GGA-PBEsol gives CsKAuBi (Ama2) (remark: doubtful) an orientationally averaged electronic relative permittivity εr,∞ of 8.730 and a long-wavelength index of refraction (isotropic average) of 2.955.

GGA-PBEsol gives ordered Ta0.5Nb0.5CoSi (P-4m2) (biaxially strained by +0.75% in the (001) plane) (remark: doubtful) an orientationally averaged electronic relative permittivity εr,∞ of 21.07 and a long-wavelength index of refraction (isotropic average) of 4.590.

PBEsol+D3(BJ)-ATM gives Rb2Mg2H4ClF (I4/mmm) an orientationally averaged electronic relative permittivity εr,∞ of 3.407, a long-wavelength index of refraction (isotropic average) of 1.846 and an extraordinary minus ordinary refractive index of -0.076.

EV93 predicts that Ba3ZnO4 (R-3c) has an orientationally averaged electronic relative permittivity εr,∞ of 4.100, a long-wavelength index of refraction (isotropic average) of 2.025 and an extraordinary minus ordinary refractive index of -0.047.

r²SCAN gives Ca4TeSeF4 (Cmmm) an orientationally averaged electronic relative permittivity εr,∞ of 4.253 and a long-wavelength index of refraction (isotropic average) of 2.062.

GGA-PBEsol predicts that CaBi2S4 (C2/m) has an orientationally averaged electronic relative permittivity εr,∞ of 7.889 and a long-wavelength index of refraction (isotropic average) of 2.809.

GGA-PBEsol gives Be2Al2Si2P5N (P1) (remark: doubtful) an orientationally averaged electronic relative permittivity εr,∞ of 10.00 and a long-wavelength index of refraction (isotropic average) of 3.163.

AM05 predicts that BaTaNO2 (P4mm) has an orientationally averaged electronic relative permittivity εr,∞ of 5.956 and a long-wavelength index of refraction (isotropic average) of 2.441.